First-principles data

crystal & system & theory & remark & d_F-Hf [Å] & z − z(top heavy atom of the adsorbate-free surface) [Å] \\
\hline
hydroxylated anatase TiO2(001) surface (4.7 terminal OH/nm²) & F atom (bonded to Hf) of intact adsorbed HfF4, adsorbate coverage of 0.78 per nm² & r²SCAN+rVV10 & the real surface's full reconstruction is left out & 1.90 & 2.0 \\